crystal	symmetry	case	theory	remark	maximum zone-center phonon frequency (no LO-TO splitting) [1/cm]
In4AlAs5	I-4m2	-	DFT-PBEsol	without LO-TO splitting	338
cubic Ta1 V4 W1	F-43m	-	PET-OMat-S (machine-learned potential)	without LO-TO splitting	405
orthorhombic ordered Hf0.5Zr0.5Au	Pmmm	-	PET-OMAD-S (machine-learned potential)	without LO-TO splitting	178
orthorhombic Cd1 Hg4 Se4 Te1	Imm2	-	Stillinger-Weber (force field)	without LO-TO splitting	236
cubic Fe1 Nb1 Ru1 Sc1	F-43m	-	DFT (r2SCAN)	without LO-TO splitting	283
monoclinic Hg2 S1 Se4 Te1 Zn4	C2	applied [100]–[010] shear of +1.2%	hybrid DFT (HSE06)	without LO-TO splitting	284
B19 MoRh	Pmma	-	hybrid DFT (HSE06)	without LO-TO splitting	226
tetragonal Ca1 Cs2 F2 H2	I4/mmm	1 GPa	hybrid DFT (HSE06)	without LO-TO splitting	951
rhombohedral ordered Cd0.25Zn0.75Te	R3m	uniaxially strained by +4.5% along [11-20]	DFT-PBEsol	without LO-TO splitting	191
tetragonal F6 Na1 Rb2 Zn1	I4/mmm	fixed K2NaZnF6 cell	DFT-PBEsol	without LO-TO splitting	468
trigonal Si1 Ta2	P-3m1	-	HISS	without LO-TO splitting	454
trigonal Bi2 Hf3 P2 Ti1	P3m1	-	DFT (r2SCAN)	without LO-TO splitting	377